- 4H-SiC (P63mc) with a substitutional Sb concentration of 1.3×10²¹/cm³ (2.78% of C lattice sites), periodic array of neutral dopants, site beside 4 Si (hexagonal), at the undoped r2SCAN lattice, site symmetry 3m: DFT (r2SCAN) (remark: not checked against measurements; another form is close in energy, and other methods may prefer it) interatomic distance from Sb averaged over its first nearest neighbors (1NN) 2.301 Å, shortest bond length around Sb 2.296 Å, maximum nearest-neighbor (NN) distance d_max of Sb 2.315 Å, displacement Δr of Sb relative to the host lattice site 0.00 Å, mean bond distance between the atom to be replaced and its first neighbours in the perfect host crystal 1.886 Å, mean lattice strain Δa/a on cell relaxation 1.049 %
- monoclinic β-Ga2O3 (C2/m) with 8.33% of the Ga atoms replaced by Sb (3.2×10²¹ cm⁻³), periodic array of neutral dopants, site beside 6 O, at the undoped r2SCAN lattice, site symmetry m: DFT (r2SCAN) (remark: not checked against measurements) interatomic distance from Sb averaged over its first nearest neighbors (1NN) 2.216 Å, shortest bond length around Sb 2.180 Å, maximum nearest-neighbor (NN) distance d_max of Sb 2.244 Å, displacement Δr of Sb relative to the host lattice site 0.20 Å, mean bond distance between the atom to be replaced and its first neighbours in the perfect host crystal 1.998 Å, mean lattice strain Δa/a on cell relaxation 1.344 %
- 4H-SiC (P63mc) with a substitutional Sb concentration of 1.0×10²¹/cm³ (2.08% of Si lattice sites), periodic array of neutral dopants, site beside 4 C (hexagonal), at the undoped r2SCAN lattice, site symmetry 3m: DFT (r2SCAN) (remark: not checked against measurements; another form is close in energy, and other methods may prefer it) interatomic distance from Sb averaged over its first nearest neighbors (1NN) 2.066 Å, shortest bond length around Sb 2.064 Å, maximum nearest-neighbor (NN) distance d_max of Sb 2.071 Å, displacement Δr of Sb relative to the host lattice site 0.00 Å, mean bond distance between the atom to be replaced and its first neighbours in the perfect host crystal 1.888 Å, mean lattice strain Δa/a on cell relaxation 0.319 %